* AuCuBr6 (P-3): r²SCAN formation energy -0.2 eV atom⁻¹
* BeP2 (P21/c), +0.5% equibiaxial strain in (010): PBEsol mh* (harmonic average over directions) 0.416 mₑ, E_strained − E_unstrained 0.453 meV atom⁻¹, mean in-plane normal stress in the tension-positive convention 0.959 GPa
* TaNbMo2 (Pmmm), -3% biaxial strain in the (010) plane, other dimensions held: SOGGA electronic density of states near the Fermi level (within about 0.2 eV) 0.581 states/eV per atom, average band velocity magnitude at EF 7.674 10⁵ m/s, E_strained − E_unstrained 53.78 meV atom⁻¹, mean in-plane normal stress in the tension-positive convention -18.61 GPa
* Co2CuAl3 (P4/mmm), +1.5% equibiaxial strain in (100): PBEsol electronic density of states near the Fermi level (within about 0.2 eV) 0.425 states/eV per atom, E_strained − E_unstrained 4.483 meV atom⁻¹, mean in-plane normal stress in the tension-positive convention 3.936 GPa